DFT results

Task: estimate the r²SCAN result for TlNaSe$_2$ (space group I-4m2).
Answer: density of states within about 0.2 eV of the Fermi level 0.372 states/eV per atom

Task: estimate the RPBE result for NbTaHfN$_3$ (space group Imm2) (at 16 GPa).
Answer: density of states within about 0.2 eV of the Fermi level 0.327 states/eV per atom

Task: estimate the r²SCAN result for cubic titanium dihydride (remark: doubtful: the average over energy may be far from the value at the Fermi level itself, and can even change the other way).
Answer: density of states within about 0.2 eV of the Fermi level 0.555 states/eV per atom

Q: What does SCAN give for Mn$_2$LuSi$_2$ (space group I4/mmm)?
A: The density of states within about 0.2 eV of the Fermi level is 0.536 states/eV per atom, the spin polarisation near the Fermi level is -30.87 % and the largest spin moment on one atom is 2.418 μB.